With DFT (PBEsol), we obtain for TlRbLa2O4 in P-6m2 (remark: doubtful) a mean electron mass of 1.93 electron masses.